Within r2SCAN, Nb4Si (P4bm, tetragonal) (spin-restricted) is found to have a V/N of 17 A^3/atom.
CuLa4P4O (Cm, monoclinic) was studied in r²SCAN+rVV10, where its V/N equals 23 A^3/atom.
NiLaB (I41/acd, tetragonal) was studied in r2SCAN, where its V/N equals 17 A^3/atom.
Pd6FeTi (P63/mmc, hexagonal) was studied in r2SCAN, where its V/N equals 15 A^3/atom.
Sn35Si32Bi10 (P3, trigonal) (spin-restricted) was studied in r2SCAN, where its V/N equals 30 A^3/atom.
Within r2SCAN, Sn5Zn3Ir2 (P1, triclinic) is found to have a V/N of 22 A^3/atom.
Within r²SCAN+rVV10, Mn2Ti3 (I4/mmm, tetragonal) is found to have a V/N of 14 A^3/atom.
Within r²SCAN+U, Ni2HfO4 (P21/c) is found to have a V/N of 11 A^3/atom.
TiTe5 (Cmcm) (no spin) was studied in r²SCAN+rVV10, where its V/N equals 32 A^3/atom.
Within r²SCAN+rVV10, RuZrP2 (P63/mmc, hexagonal) is found to have a V/N of 16 A^3/atom.
AlMgGeN3 (R3m, rhombohedral) was studied in r2SCAN, where its V/N equals 11 A^3/atom.
Hf3ScN5 (Cmcm, orthorhombic) (spin-restricted) was studied in r2SCAN, where its V/N equals 12 A^3/atom.